Simulation summary

strontium aluminum nitride Sr3Al3N5 (P-1), element: Al by r2SCAN-L → mean absolute magnetic shielding of the ²⁷Al nuclei 493 ppm, spread of ²⁷Al isotropic shieldings across sites 6 ppm